Calculated properties

compound & system & theory & phenolic O–Mo bond distance [Å] & Mo–O(carboxyl) bond length [Å] & minimum Mo–O(oxo) distance [Å] & longest bond from Mo to an oxo ligand [Å] & Mo–O$_{OH}$ distance [Å] & bond length R(Mo–OH₂) [Å] \\
\hline
[MoO$_2$(C$_7$H$_4$O$_3$)(OH)(H$_2$O)]⁻ dissolved in water & distorted octahedral, singlet, ligand bound by 1 carboxyl O and 1 phenolic O; ligand, in any protonation state: salicylate & B3LYP-D4/C-PCM with no outer waters & 2.037 & 2.037 & 1.709 & 1.719 & 1.928 & 2.534 \\